Simulation summary

We ran r2SCAN meta-GGA on IrCaLi (Pnma) and found that its density is 7.02 g cm⁻³, its atomization energy per atom is 3.68 eV atom⁻¹ and its DOS(EF) is 0.18 per eV per atom.

When Zr3Sn (P63/mmc) is calculated with r2SCAN meta-GGA, the density is 7.30 g cm⁻³, the E_hull (compound itself excluded from the hull) is 37 meV per atom, the atomization energy per atom is 5.47 eV atom⁻¹ and the DOS(EF) is 0.80 per eV per atom.

When ScCaO2Cl (C2/m) is calculated with HSE06 hybrid DFT, the calculated min. direct gap is 6.46 eV, the density is 2.89 g cm⁻³ and the E_hull (compound itself excluded from the hull) is 8 meV per atom.

We ran r²SCAN+rVV10 on VPa2O6 (P42/mnm) and found that its E_f is -3.48 eV atom⁻¹.